DFT results

Ag3 Si1 Zr1 (P4/m, #83)
functional: r2SCAN meta-GGA
calculated energy gap: 0.0 eV

Cu4 O4 V1 (Pban, #50)
functional: r²SCAN+U
calculated energy gap: 0.7 eV